At the HSE06 level, a vacant Sb site ($\mathrm{Va_{Sb}}$) in orthorhombic Sb$_2$S$_3$ (4c position, (x, y, z) = (0.03, 0.25, 0.17)) (remark: further charges may be stable) shows a (+1/+3) transition level above the valence band of 0.18 eV, a (+1/+3) transition level below the conduction band of 1.65 eV, a (-3/+1) transition level above the valence band of 0.89 eV and a (-3/+1) transition level below the conduction band of 0.95 eV.
According to DD-RSH-CAM, a H interstitial defect ($\mathrm{H_{i}}$) in In$_3$AsSe$_6$ in P$\bar{1}$ has a (-1/+1) transition level above the valence band of 1.37 eV and a (-1/+1) transition level below the conduction band of 0.22 eV.
According to r2SCAN with HSE06 band edges, P substituting for Si ($\mathrm{P_{Si}}$) in GeSiS$_4$ in I$\bar{4}$ (remark: further charges may be stable) has a (-1/+1) transition level above the valence band of 2.63 eV and a (-1/+1) transition level below the conduction band of 0.95 eV.
According to r2SCAN with HSE06 band edges, N substituting for Se ($\mathrm{N_{Se}}$) in ZnCu$_2$GeSe$_2$S$_2$ in Pmn2$_1$ has a (-1/0) acceptor level above the valence band of 0.06 eV and a (-1/0) acceptor level below the conduction band of 1.40 eV.
At the HSE06 level, a Ga–Ga defect pair ($\mathrm{Ga_{Si}}$–$\mathrm{Ga_{Si}}$) in α-quartz SiO$_2$ shows a (-1/0) acceptor level above the valence band of 1.44 eV, a (-1/0) acceptor level below the conduction band of 6.35 eV, a (-2/-1) double acceptor level above the valence band of 3.38 eV and a (-2/-1) double acceptor level below the conduction band of 4.40 eV.
According to r2SCAN with HSE06 band edges, Hf on the Ca site ($\mathrm{Hf_{Ca}}$) in distorted perovskite HfCaS$_3$ has a (+1/+2) double donor level above the valence band of 2.21 eV, a (+1/+2) double donor level below the conduction band of 0.13 eV, a (0/+1) donor level above the valence band of 2.30 eV and a (0/+1) donor level below the conduction band of 0.04 eV.
According to HSE06, Se substituting for As ($\mathrm{Se_{As}}$) in Zn$_2$YLaAs$_2$O$_2$ in P4mm (1a position with (x, y, z) = (0, 0, 0.46)) has a (0/+1) donor level above the valence band of 1.57 eV and a (0/+1) donor level below the conduction band of 0.00 eV.
According to HSE06, a copper monovacancy in CuSe7SiTb3 in P63, no. 173 (remark: further charges may be stable; 4f levels left out) has a (0/+1) donor level above the valence band of 0.07 eV, a (0/+1) donor level below the conduction band of 2.29 eV, a (-1/0) acceptor level above the valence band of 0.21 eV and a (-1/0) acceptor level below the conduction band of 2.15 eV.